Calculated properties

Zr2Co6B (Fm-3m)
functional: r2SCAN
C11: 303 GPa
C12: 163 GPa
C44: 108 GPa

FeSiO₃ (C2/c, #15)
functional: r2SCAN+U
C44: 67.5 GPa
C55: 22.9 GPa
C66: 37.1 GPa
C15: 28.2 GPa
C25: 30.3 GPa
C35: 51.4 GPa

MgMn₄O₈ (P1̄, #2)
functional: r2SCAN+U
C11: 121 GPa
C12: 64.8 GPa
C13: 51.9 GPa
C22: 292 GPa
C23: 86.7 GPa
C33: 263 GPa

Na₃MoCl₆ (P3̄1c, #163)
functional: r2SCAN+U+rVV10
C11: 34.2 GPa
C12: 19.5 GPa
C13: 17.5 GPa
C33: 36.9 GPa
C44: 11.3 GPa
C15: 0.5 GPa

Sc₃As₂Te (I4/mmm, #139)
functional: r2SCAN
C11: 151 GPa
C12: 66.4 GPa
C13: 28.1 GPa
C33: 196 GPa
C44: 41.8 GPa
C66: 80.9 GPa

GeB₂O₅ (P1, #1)
functional: r2SCAN+rVV10
C11: 82.6 GPa
C12: 23.4 GPa
C13: 5.5 GPa
C22: 167 GPa
C23: 14.6 GPa
C33: 25.9 GPa

Li₇SbO₆ (R3, #146)
functional: r2SCAN
C11: 169 GPa
C12: 60.2 GPa
C13: 61.9 GPa
C33: 181 GPa
C44: 77.0 GPa
C14: 8.8 GPa

SrGa (P-1)
functional: r2SCAN
C44: 31.3 GPa
C55: 17.7 GPa
C66: 17.6 GPa
C14: 11.2 GPa
C15: -3.2 GPa
C16: -6.0 GPa

K₂Ni(H₂P₂O₇)₂·2H₂O (P1̄, #2)
functional: r2SCAN+U
C24: 3.9 GPa
C25: 3.1 GPa
C26: -1.1 GPa
C34: 6.3 GPa
C35: 4.7 GPa
C36: 0.8 GPa

Nb₃Pt₄Ga₂ (C2/m, #12)
functional: r2SCAN
C46: -20.4 GPa

Ca₂PdNbO₆ (P2₁/m, #11)
functional: r2SCAN
C11: 234 GPa
C12: 94.0 GPa
C13: 129 GPa
C22: 299 GPa
C23: 101 GPa
C33: 255 GPa

Rh₄Si₅ (P2₁/m, #11)
functional: r2SCAN
C44: 96.2 GPa
C55: 115 GPa
C66: 112 GPa
C15: -8.4 GPa
C25: 4.7 GPa
C35: -1.0 GPa

LaMnGeO₅ (P1̄, #2)
functional: r2SCAN+U
C45: 6.6 GPa
C46: -2.8 GPa
C56: 0.1 GPa

La2RuAgZn (P21/m)
functional: r2SCAN
C11: 53.3 GPa
C12: 49.8 GPa
C13: 47.7 GPa
C22: 82.7 GPa
C23: 40.2 GPa
C33: 65.4 GPa

SrCaAl2Si2N6 (P1)
functional: r2SCAN
C11: 366 GPa
C12: 81.5 GPa
C13: 97.3 GPa
C22: 308 GPa
C23: 130 GPa
C33: 286 GPa

C₃₀H₂₀Cu₄N₂O₁₆ (P1̄, #2)
functional: r2SCAN+rVV10
C45: -6.9 GPa
C46: -1.3 GPa
C56: 1.1 GPa